formula; case; method; remark; molecular adsorption energy (negative if bound) [eV]
amorphous SiO₂ with 4.1 OH/nm²; "(cyclopentadienyl)tris(dimethylamido)hafnium adsorbed on a full inhibitor layer of HCOOH (bound by HCOOH + OH* → CHO2* + H2O; 4.1 per nm²), less one molecule per cell,, 1.45 nm² supercell"; HSE06-D3(BJ)//r2SCAN+rVV10; "not checked against measurements; one patch of a glass that a learned potential made; the slab has a lower form"; -1.04